Simulation summary

[r2SCAN meta-GGA] near-interfacial interstitial C in a stack of nitrided SiO2 on the polar faces of 4H-SiC, 0.6 Å into the amorphous SiO2 from interface 2, the C face, (000-1), of 4H-SiC against nitrided SiO2, bonded to 1 C + 3 Si at charge +2, bonded to 1 C + 2 Si at charge -4 (remark: one site in one model; one charge is only metastable; includes a wider rearrangement of the stack; its depth differs with its charge; the same calculation in HSE06 missed its lab check): (+2/0) charge transition level above the VBM of 4H-SiC = -0.07 eV, (+1/0) charge transition level above the VBM of 4H-SiC = -0.03 eV